Simulation summary

With HSE06, we obtain for a zinc-for-silicon substitution (ZnSi) in 3C-SiC (F-43m) (neutral charge state, spin magnetic moment 2 μ<sub>B</sub>) (remark: rough, as its spin state depends on the k-points) a shortest Zn–C interatomic distance of 1.96 angstrom, a k<sub>stretch</sub>(Zn–C) for the nearest C of 9.4 eV/Å², a distance from Zn to each of its 2nd to 4th closest C neighbours of 2.08 angstrom and a bond-stretching force constant between zinc and each of its 2nd to 4th closest carbon atoms of 3.2 eV/Å². With r²SCAN, we obtain for a zinc interstitial (Zn<sub>i</sub>) in cubic diamond (C) (net charge +2 e) a nearest-neighbor Zn–C distance (4 C atoms) of 1.75 angstrom, a radial force constant k<sub>r</sub> between Zn and each of its 4 nearest C neighbours of 28.8 eV/Å², a distance from Zn to each of its 5th through 10th closest C neighbors of 1.94 angstrom and a Zn–C stretching force constant for the 5th to 10th nearest C atoms of 13.0 eV/Å².